First-principles data

BaMgAg3 (space group P63/mmc) by r²SCAN -> ρλ figure of merit along the worst transport axis 20.0 ×10⁻¹⁶ Ω m²
La12Co6Te (space group Im-3, no. 204) by r²SCAN -> saturation magnetization 0.013 T, spin polarization at the Fermi level -3 %
La6In2Ge (space group P-62m, no. 189) by r²SCAN -> formation energy per atom -0.6 eV/atom
PuOCl (space group R-3m) by r²SCAN+rVV10 -> effective mass of holes in the a–b plane 14 m0
MoRh6Pt2 (space group C2/m, no. 12) by r²SCAN -> occupation n_4d per Mo atom 5.0, mean energy of the filled molybdenum 4d states measured from the Fermi level -3.31 eV, occupation n_4d per Rh atom 8.2, mean energy of the filled rhodium 4d states measured from the Fermi level -2.97 eV, occupation n_5d per Pt atom 8.8, mean energy of the filled platinum 5d states measured from the Fermi level -4.07 eV
HgOsO4 (space group C2/c) by r²SCAN+rVV10 -> colour parameter L* 62, CIE 1976 a* coordinate 2, CIELAB b* (+ yellow, − blue) 32, colour coordinate C* (CIELAB) 32
YMg6Al (space group Amm2) by r²SCAN -> ρλ figure of merit along the worst transport axis 15.5 ×10⁻¹⁶ Ω m²
Ag4Au4Al (space group I4/mmm, no. 139) by r²SCAN -> average volume per atom 17 Å3/atom
VCrP2 (space group P-3m1) by r²SCAN -> d ln M/d ln V 1.55, K 113 GPa
Au2CuAl (space group I-4m2, no. 119) by r²SCAN -> average partial charge on gold by Bader partitioning -0.98 e, average partial charge on copper by Bader partitioning 0.16 e, average partial charge on aluminum by Bader partitioning 1.79 e
Zr4GaC2Bi (space group P-6m2, no. 187) by r²SCAN -> Vzz(Ga) -18.1 ×10²¹ V/m², asymmetry parameter η of the Ga EFG tensor 0.00, Ga quadrupolar coupling constant CQ (absolute value) 74.8 MHz, max. NQR freq. (Ga) 37.4 MHz, Vzz(C) 0.16 ×10²¹ V/m², asymmetry parameter η of the C EFG tensor 0.00
TeSe3O9 (space group Cc) by r²SCAN -> hole eff. mass (13° from bc-plane normal) 9.2 m0, mh* along b 35 m0, valence-band hole effective mass at an angle of 13° to c 38 m0
Rb2KAgO2 (space group Pnnm, no. 58) by r²SCAN+rVV10 shifted to the HSE06 gap -> zero-frequency electronic refractive index 1.84, ε∞ 3.40, 589 nm refractive index 1.91, long-wavelength birefringence 0.036, birefringence at a wavelength of 589 nm 0.038, Vd 16
NaPr2IrO6 (space group P21/c) by r²SCAN shifted to the HSE06 gap -> index of refraction at 589 nm for light polarized 3° from the c-axis 2.16, refractive index at 589 nm nearly parallel to a* 2.36, b-axis refractive index at 589 nm 2.84
BaY(BO3)2 (space group R-3, no. 148) by r²SCAN -> elastic modulus c11 154 GPa, elastic modulus c12 64.6 GPa, elastic modulus c13 58.7 GPa, elastic modulus c33 76.0 GPa, elastic modulus c44 23.2 GPa, elastic modulus c14 12.3 GPa
NdMoO4Br (space group P-1, no. 2) by r²SCAN -> bulk modulus 54 GPa